Computed values

Formula & Space group & System & Functional & Remark & Electron affinity [eV] \\
\hline
Cd3 S5 Zn2 (100) surface & Imm2 & slab thickness = 5.9 Å & HSE06 & - & 3.58 \\
As1 Ga2 In2 N3 (010) surface & Cm & slab thickness = 8.5 Å & PBEsol & - & 4.62 \\
PbSnO$_{3}$ (lead metastannate) & C2/m & (100) face, slab thickness = 12.5 Å & MVS & - & 4.41 \\
Ag1 Al1 Mg2 S4 (100) surface & I-42m & slab thickness = 8.5 Å & HSE12s & - & 4.48 \\
Cu2 O3 Zn1 (100) surface & Pmmn & slab thickness = 7.8 Å & vdW-DF3-opt2 & - & 4.92 \\
Ga4 N3 P1 (11-20) surface & R3m & slab thickness = 6.7 Å & BEEF-vdW & - & 4.47 \\
SrAgBiSe3 & P21/m & (010) surface, 6.3 Å film & HSE06 & - & 3.62 \\
SrMg2Sn2 & P4/nmm & (100) surface, 7.1 Å film & PBEsol & - & 2.96 \\
Ag1 Mn1 Se2 (11-20) surface & R3m & slab thickness = 7.3 Å & HSE06 & not the ground state & 5.22 \\
Ag1 B1 S2 (001) surface & C2/c & slab thickness = 6.9 Å & HSEsol & - & 3.66 \\
Al3 In1 P2 Sb2 (11-20) surface & R3m & slab thickness = 8.4 Å & vdW-DF2 & - & 4.24 \\
Ge2 N4 Si1 (010) surface & P2$_{1}$/m & slab thickness = 7.6 Å & PBEsol & - & 5.00 \\
Lu4Hf3O12 & P-1 & (110) surface, 7.8 Å film & HSE06 & - & 1.84 \\
Al1 B1 Cu2 S4 (100) surface & I-4 & slab thickness = 12.7 Å & r2SCAN & doubtful: the cells may differ in a second way, such as a distortion that only some of them made, so their differences needn't come from the stated change & 4.80 \\
Cd2SeTe & Cm & (010) surface, 8.9 Å film & HSE06 & - & 3.78 \\
Ca1 Sb1 Sr1 (100) surface & I4/mmm & slab thickness = 4.8 Å & PBEsol & - & 2.24 \\
S4 Se2 Sn3 & C2/m & isolated sheet, 1 monolayer & r2SCAN+D3(BJ) & - & 5.15 \\
Cs2 F6 Ir1 K1 (110) surface & Fm-3m & slab thickness = 12.8 Å & HSE06 & - & 1.46 \\
Mg4 Mn1 S1 Te4 (100) surface & I-4 & slab thickness = 19.7 Å & PBEsol & - & 4.14 \\
tetragonal H$_{4}$NI & - & isolated sheet, 1 monolayer & BEEF-vdW & - & 2.96 \\
Ag2 Se4 Tl2 U1 (010) surface & C2/m & slab thickness = 6.3 Å & r2SCAN & doubtful & 4.49 \\
Cs2 Se4 Sr1 Zn2 (010) surface & C2/m & slab thickness = 4.2 Å & r2SCAN & - & 2.09 \\
RbNiInCl6 & P312 & (11-20) surface, 6.3 Å film & r2SCAN+rVV10 & - & 5.07 \\
K1 Li1 Mg1 O2 (110) surface & C2/m & slab thickness = 9.5 Å & r2SCAN+D4 & - & 1.34 \\
SrZrSe3 & Pnma & (010) surface, 3.9 Å film & r2SCAN & - & 4.45 \\
F6 Pb2 Sr1 (110) surface & Immm & slab thickness = 10.1 Å & PBEsol & - & 2.22 \\
S4 Sn1 Zr1 & C2/m & isolated sheet, 2-layer & rev-vdW-DF2 & - & 5.55 \\
Al2 B1 Ga1 N4 (100) surface & I-4 & slab thickness = 10.6 Å & mTASK & doubtful: a missing or small moment may come from starting with too little spin, or none & 5.48 \\
In1 Sb1 Te2 (11-20) surface & R3m & slab thickness = 10.7 Å & r2SCAN & - & 3.87 \\
beta-zinc molybdate (001) surface & - & slab thickness = 4.9 Å & HSEsol & - & 4.12 \\
Fr2 Se1 (110) surface & Fm-3m & slab thickness = 8.9 Å & PBEsol & - & 2.01 \\
In1 P1 S2 Se2 (100) surface & C2 & slab thickness = 8.8 Å & LDA & - & 4.43 \\